First-principles data

Formula & Space group & Case & Functional & Largest persistent d-electron local moment in the paramagnet [μB] & Largest instantaneous d-electron local moment [μB] \\
\hline
GaGeMn & P4/nmm & zinc atom occupying a germanium lattice site, 1 of 8 replaced & PBEsol+DMFT & 2.006 & 2.623 \\